Computed values

Calculations on V-substituted Si$_3$Ge (P-4m2, 6.25% of Ge atoms replaced, dopant density 7.5×10²⁰ cm⁻³) (ordered alloy supercell, periodic charge-neutral doping, pristine r2SCAN lattice constants, SOC not included) with LAK on r²SCAN geometries (remark: not checked against measurements) yield a VBM energy of the doped crystal relative to the pristine VBM, after alignment at the host cores of -0.169 eV, a remaining spectral weight at the top of the valence band of 80 %, a VBM weight on V of 12 % and a VBM spin splitting (minority − majority) of 0.102 eV.
Calculations on hexagonal SiC (4H, P6₃mc) containing 7.6×10²⁰ Mn atoms/cm³ in place of 1.56% of the Si atoms (neutral dopants periodically arranged on quasi-cubic sites (4 C neighbors, symmetry 3m), undoped lattice constants from r2SCAN, SOC omitted) with r2SCAN (remark: not checked against measurements; another form is close in energy, and other methods may prefer it) yield a VBM energy of the doped crystal relative to the pristine VBM, after alignment at the host cores of -0.065 eV, a remaining spectral weight at the top of the valence band of 88 %, a VBM weight on Mn of 1.3 %, a VBM spin splitting (minority − majority) of 0.027 eV, a shift of the conduction band minimum on doping, referenced to the host atomic cores of -0.042 eV and a retained spectral weight at the conduction band minimum (CBM) of 51 %.
With HSE06 on r²SCAN geometries, we obtain for 3C-SiC (F-43m) with Ti on 3.12% of the Si sites (1.5×10²¹ cm⁻³) (periodic array of neutral dopants, at the undoped r2SCAN lattice, no spin-orbit coupling) (remark: not checked against measurements) a VBM energy of the doped crystal relative to the pristine VBM, after alignment at the host cores of -0.105 eV, a remaining spectral weight at the top of the valence band of 97 %, a VBM weight on Ti of 2.3 %, a shift of the conduction band minimum on doping, referenced to the host atomic cores of -0.003 eV, a retained spectral weight at the conduction band minimum (CBM) of 92 % and a Ti share of the CB edge of 6.8 %.
With LAK on r²SCAN geometries, we obtain for c-BN:Si (F-43m) with Si_N on 1.56% of N sites, 1.3×10²¹ cm⁻³ (periodic dopant array, charge state q = 0, cell fixed to the undoped r2SCAN lattice, local symmetry 3m, no SOC) (remark: not checked against measurements; another form is close in energy, and other methods may prefer it) a VBM energy of the doped crystal relative to the pristine VBM, after alignment at the host cores of -0.180 eV, a remaining spectral weight at the top of the valence band of 82 %, a VBM weight on Si of 1.2 %, a VBM spin splitting (minority − majority) of 0.027 eV, a shift of the conduction band minimum on doping, referenced to the host atomic cores of -0.014 eV and a retained spectral weight at the conduction band minimum (CBM) of 98 %.
Calculations on MgZnO$_2$ (Pmc2₁) with 6.25% Mo substitution for Mg (1.3×10²¹ cm⁻³) (ordered alloy, periodic array of neutral dopants, at the undoped r2SCAN lattice, site symmetry 1, no spin-orbit coupling) with TASK on r²SCAN geometries (remark: not checked against measurements; another form is close in energy, and other methods may prefer it; its carriers are neither clearly free nor bound) yield a VBM energy of the doped crystal relative to the pristine VBM, after alignment at the host cores of -0.047 eV, a remaining spectral weight at the top of the valence band of 92 %, a VBM weight on Mo of 0.6 % and a VBM spin splitting (minority − majority) of 0.029 eV.
Calculations on Ge (Fd-3m) with S on 1.56% of the Ge sites (6.8×10²⁰ cm⁻³) (periodic array of neutral dopants, at the undoped r2SCAN lattice, no spin-orbit coupling, conduction band edge taken at L) with r2SCAN (remark: not checked against measurements; its carriers are neither clearly free nor bound) yield a VBM energy of the doped crystal relative to the pristine VBM, after alignment at the host cores of -0.116 eV, a remaining spectral weight at the top of the valence band of 94 %, a VBM weight on S of 1.9 %, a shift of the conduction band minimum on doping, referenced to the host atomic cores of -0.125 eV, a retained spectral weight at the conduction band minimum (CBM) of 92 % and a S share of the CB edge of 1.8 %.
Calculations on Ga-site-doped GaAs (F-43m) with 6.9×10²⁰ Zr atoms per cm³ (3.12% of that sublattice) (periodically doped with neutral impurities, r2SCAN cell parameters from before doping, excluding SOC) with r2SCAN (remark: not checked against measurements) yield a VBM energy of the doped crystal relative to the pristine VBM, after alignment at the host cores of -0.107 eV, a remaining spectral weight at the top of the valence band of 94 %, a VBM weight on Zr of 2.9 %, a VBM spin splitting (minority − majority) of 0.010 eV, a shift of the conduction band minimum on doping, referenced to the host atomic cores of 0.039 eV and a retained spectral weight at the conduction band minimum (CBM) of 90 %.
Calculations on rutile GeO2 (P42/mnm) with F on 3.12% of the O sites (2.2×10²¹ cm⁻³) (periodic array of neutral dopants, at the undoped r2SCAN lattice, no spin-orbit coupling) with r2SCAN (remark: not checked against measurements) yield a VBM energy of the doped crystal relative to the pristine VBM, after alignment at the host cores of -0.091 eV, a remaining spectral weight at the top of the valence band of 97 %, a VBM weight on F of 0.4 %, a shift of the conduction band minimum on doping, referenced to the host atomic cores of -0.179 eV, a retained spectral weight at the conduction band minimum (CBM) of 98 % and a F share of the CB edge of 0.8 %.
With r2SCAN, we obtain for P4̅m2 InAlP$_2$ with Te at 1.4×10²¹ cm⁻³ on 6.25% of P sites (ordered alloy supercell, periodic charge-neutral doping, pristine r2SCAN lattice constants, SOC not included) (remark: not checked against measurements) a VBM energy of the doped crystal relative to the pristine VBM, after alignment at the host cores of -0.068 eV, a remaining spectral weight at the top of the valence band of 99 %, a VBM weight on Te of 7.0 %, a shift of the conduction band minimum on doping, referenced to the host atomic cores of -0.128 eV, a retained spectral weight at the conduction band minimum (CBM) of 89 % and a Te share of the CB edge of 2.4 %.
Calculations on 2H-MoS2 (P63/mmc) with Re on 2% of the Mo sites (3.7×10²⁰ cm⁻³) (bulk layered crystal, periodic array of neutral dopants, at the undoped r2SCAN+rVV10 lattice, no spin-orbit coupling) with TASK on r²SCAN+rVV10 geometries (remark: not checked against measurements; its carriers are neither clearly free nor bound) yield a VBM energy of the doped crystal relative to the pristine VBM, after alignment at the host cores of -0.019 eV, a remaining spectral weight at the top of the valence band of 99 %, a VBM weight on Re of 1.0 % and a VBM spin splitting (minority − majority) of 0.007 eV.
With r2SCAN, we obtain for AlN (P63mc) with Bi on 2.78% of the N sites (1.3×10²¹ cm⁻³) (periodic array of neutral dopants, at the undoped r2SCAN lattice, no spin-orbit coupling) (remark: not checked against measurements) a VBM energy of the doped crystal relative to the pristine VBM, after alignment at the host cores of -0.163 eV, a remaining spectral weight at the top of the valence band of 85 %, a VBM weight on Bi of 1.2 %, a shift of the conduction band minimum on doping, referenced to the host atomic cores of -0.112 eV, a retained spectral weight at the conduction band minimum (CBM) of 84 % and a Bi share of the CB edge of 0.8 %.
With LAK on r²SCAN geometries, we obtain for As-site-doped GaAs (F-43m) with 6.9×10²⁰ Sn atoms per cm³ (3.12% of that sublattice) (periodically doped with neutral impurities, r2SCAN cell parameters from before doping, excluding SOC) (remark: not checked against measurements) a VBM energy of the doped crystal relative to the pristine VBM, after alignment at the host cores of 0.250 eV, a remaining spectral weight at the top of the valence band of 78 %, a VBM weight on Sn of 14 %, a shift of the conduction band minimum on doping, referenced to the host atomic cores of 0.053 eV, a retained spectral weight at the conduction band minimum (CBM) of 87 % and a Sn share of the CB edge of 0.2 %.